Calculated properties

crystal; system; method; remark; result
Nb_Ni in NiSi(111) (Ni/Si-terminated, site depth 4.0 Å); lattice constants ordered b < a < c; rev-vdW-DF2; this method missed its lab check on pure metals; substitution energy (Nb taken from solid Nb, Ni returned to ferromagnetic solid Ni) 1.65 eV
substitutional As on one Si site 3.2 Å below the Si-terminated Mo3Si(110) surface; -; BEEF-vdW on rescaled rev-vdW-DF2 geometries; the same calculation in rev-vdW-DF2 missed its lab check on pure metals; substitution energy (As taken from gaseous AsH3 minus 3/2 H2, Si returned to solid Si) 0.45 eV
Co-doped Ir(111) (one substitutional dopant, site 4.4 Å below the surface); -; BEEF-vdW on rescaled rev-vdW-DF2 geometries; the same calculation in rev-vdW-DF2 missed its lab check on pure metals; substitution energy (Co taken from ferromagnetic solid Co, Ir returned to solid Ir) 0.20 eV
Hf in place of one Si atom 4.4 Å below the Co/Si-terminated CoSi(100) surface; -; rev-vdW-DF2; "this method missed its lab check on pure metals; the clean slab may be magnetic"; substitution energy (Hf taken from solid Hf, Si returned to solid Si) 1.00 eV
single H-for-Ni substitution 0.2 Å under the mixed Al–Ni termination of NiAl(110); H sits at the side of the vacancy, whose formation is included; BEEF-vdW on rescaled rev-vdW-DF2 geometries; the same calculation in rev-vdW-DF2 missed its lab check on pure metals; "substitution energy (H taken from gaseous ½ H2, Ni returned to ferromagnetic solid Ni) 0.93 eV; segregation energy (from the like site 4.2 Å deep, negative if this site is favored) -0.80 eV"
N in place of one Mo atom 3.1 Å below the Si-terminated tetragonal MoSi2(112) surface; N relaxes off the site; r²SCAN+rVV10 on rescaled rev-vdW-DF2 geometries; the same calculation in rev-vdW-DF2 missed its lab check on pure metals; "substitution energy (N taken from gaseous NH3 minus 3/2 H2, Mo returned to solid Mo) 4.03 eV; segregation energy (from the like site 5.0 Å deep, negative if this site is favored) -1.28 eV"
Zn in place of one Ir atom 0.3 Å below the Al/Ir-terminated IrAl(110) surface; -; rev-vdW-DF2; this method missed its lab check on pure metals; "substitution energy (Zn taken from solid Zn, Ir returned to solid Ir) 0.54 eV; segregation energy (from the like site 4.4 Å deep, negative if this site is favored) -1.44 eV"
single B_Rh defect on a site 4.5 Å under the stepped (211) surface of Rh; off-site relaxation of B; r²SCAN+rVV10 on rescaled rev-vdW-DF2 geometries; "the same calculation in rev-vdW-DF2 missed its lab check on pure metals; the slab may have a lower magnetic state"; substitution energy (B taken from gaseous BH3 minus 3/2 H2, Rh returned to solid Rh) 0.17 eV